DFT-HSE06 gives K2TlVSe4 in I-42m (-2% uniaxial strain along [001]) a computed smallest direct gap of 2.256 eV, an energy relative to the unstrained cell of 2.005 meV/atom and a uniaxial stress, positive in tension of -1.042 GPa.
DD-r2SCANH predicts that Ga4Se3S in P6_3mc (+2.4% biaxial strain in the (0001) plane) has a computed smallest direct gap of 1.741 eV.